Compound, System, Functional, Result
intermediate in the gas-phase exchange of ligands between GaH(C2H5)2 and BH3 to give GaH2(C2H5) and BH2CH2CH3, "singlet state, old and new bonds both present", ωB97X-D3(BJ), B–C distance (bond formed in the reaction) 1.68 Å; boron-carbon bond order from Mayer analysis for the bond that the reaction forms 0.82
first-order saddle point on the gas-phase ligand-exchange pathway from Al(CH3)2Cl + BCl3 to Al(CH3)Cl2 + BCl2CH3, on the S = 0 spin surface, ωB97X-D3(BJ), d(B–C) of the forming bond 2.43 Å; Mayer bond index for the forming B-C bond 0.25